Simulation summary

| crystal | system | theory | remark | result |
|---|---|---|---|---|
| interstitial H in amorphous In-Ga-Zn-O with an In:Ga:Zn atomic ratio of 1:4:1 | 174-atom sample no. 8 | hybrid DFT (HSE06) | a learned potential made the glass; the activation energy is too high, to judge by measurements | percolation barrier for migration, referenced to the deepest site, charge +1 1.62 eV |
| interstitial H in amorphous In-Ga-Zn-O with an In:Ga:Zn atomic ratio of 1:2:1 | 171-atom sample no. 2 | DFT (r2SCAN) | a learned potential made the glass; the activation energy is too high, to judge by measurements | percolation barrier for migration, referenced to the deepest site, charge +1 1.34 eV |
| V_O in amorphous In-Ga-Zn-O (In:Ga:Zn = 1:3:2 at. ratio) | mean over samples | HISS | a learned potential made the glass; not checked against measurements | percolation barrier for migration, referenced to the deepest site, charge +2 1.77 eV |
| missing oxygen atom in a low-density amorphous InGaZnO4 network of 5.53 g/cm³ | mean over samples | DFT (r2SCAN) | a learned potential made the glass; not checked against measurements | percolation barrier for migration, referenced to the deepest site, charge +2 1.39 eV |